clean Ru(0001) surface, reaction Hf(NMe2)4 → Hf(NMe2)3* + NMe2* (Hf(NMe2)4 = tetrakis(dimethylamido)hafnium) at a full inhibitor layer of diethyl disulfide (bound by Et2S2 → 2 C2H5S*; 2.5 per nm²), less one molecule per cell,, supercell area of 1.57 nm²
functional: r²SCAN+rVV10
Bader atomic charge of the Hf atom taking part in the reaction, at the transition state: 2.31 e
Bader atomic charge of the N atom taking part in the reaction, at the transition state: -1.14 e

amorphous HfO2 with 6.7 OH per nm², reaction O-H* + Hf(NMe2)4 → O-Hf(NMe2)3* + HNMe2 (Hf(NMe2)4 = tetrakis(dimethylamido)hafnium) at a full inhibitor layer of butanoic acid (bound by nPrCOOH + OH* → C4H7O2* + H2O; 5.0 per nm²), less one molecule per cell,, 1.19 nm² cell, gas at 10 Pa
functional: transition-state theory on HSE06-D3(BJ)//r²SCAN+rVV10
remark: not checked against measurements; a surface atom is drawn up, over an unknown barrier; an unconfirmed saddle; one patch of a glass that a learned potential made; the top may be a constrained point on the way into the layer; with estimated vibrations
log10 of the net rate per site in s⁻¹ at 150 °C, for this reaction in the absence of competing ones: -12.6
log10 of the net rate per site in s⁻¹ at 250 °C, for this reaction in the absence of competing ones: -11.4
log10 of the net rate per site in s⁻¹ at 350 °C, for this reaction in the absence of competing ones: -10.5

clean Cu(111) surface, reaction HfCl4 → HfCl3* + Cl* at a full inhibitor layer of thiophene (bound by thiophene → C4H3S* + ½ H2; 4.7 per nm²), less one molecule per cell,, 1.48 nm² supercell, gas pressure 10 Pa
functional: transition-state theory on optB88-vdW//r²SCAN+rVV10
remark: not checked against measurements; an unconfirmed saddle; the inhibitors move aside, over an unknown barrier; the product can fall back, so it assumes a further step that takes 1 s; with estimated vibrations
log10 of the net rate per site in s⁻¹ at 150 °C, for this reaction in the absence of competing ones: -8.8
log10 of the net rate per site in s⁻¹ at 250 °C, for this reaction in the absence of competing ones: -9.5
log10 of the net rate per site in s⁻¹ at 350 °C, for this reaction in the absence of competing ones: -9.9

bare TiN(100) surface, reaction [C4H9S]* + Ru(EtCp)(NC4H4) → EtCp* + [C4H9S]Ru(NC4H4) (Ru(EtCp)(NC4H4) = (ethylcyclopentadienyl)(pyrrolyl)ruthenium) at a full inhibitor layer of butanethiol (bound by BuSH → C4H9S* + ½ H2; 5.6 per nm²), supercell area of 1.78 nm²
functional: r²SCAN+rVV10
remark: not checked against measurements; from a constrained structure, not a true saddle; its electronic state is in doubt; the reference layer relaxed to a lower form
activation barrier from the adsorbed state: 8.49 eV